Computed values

DFT (r2SCAN) predicts that monoclinic MgNa4Si2Se6 (space group C2, monoclinic) has a G of 21.0 GPa, a Young modulus of 51.5 GPa, a Poisson's ratio ν of 0.23, a volumetric mass density of 3.50 g/cc, an inverse volume compressibility of 31.3 GPa and a universal anisotropy of 0.16. Experiment gives it a density of 3.506 g/cm³ (monoclinic, from X-ray cell).
DFT (r2SCAN) predicts that tetragonal Al8Co4Sr (space group I4/mmm, tetragonal) has a G of 84.6 GPa, a Young modulus of 204 GPa, a Poisson's ratio ν of 0.21, a volumetric mass density of 4.69 g/cc, an inverse volume compressibility of 115 GPa and a universal anisotropy of 0.18.